DFT results

Calculations on an O atom (neighbours Zn at 1.85 Å (which has 4 O), Ga at 1.91 Å (5 O), In at 2.21 Å (6 O); 2.18 Å from the defect) at an O vacancy holding one H (charge +1; as H on metal; the missing O was bonded to 1 In, 1 Ga and 2 Zn; nearest metals Ga at 1.9 Å, Zn at 2.1 Å, Zn at 2.5 Å, In at 2.6 Å and Ga at 3.5 Å) in amorphous InGaZnO₄ generated with a cooling rate of 3 K/ps with LAK on r2SCAN geometries (remark: such values missed their lab check; a learned potential made the glass) yield a C_Q (e²qQ/h) of ¹⁷O of -2.44 MHz and an asymmetry parameter η of the electric field gradient tensor of 0.41.